compound  symmetry  functional  avg. NN distance at the Nb site (3 neighbors) [Å]
monoclinic NbTaC  P21/m  DFT-r2SCAN  2.200
monoclinic Nb2TaVC2  Cm  DFT-PBEsol  2.177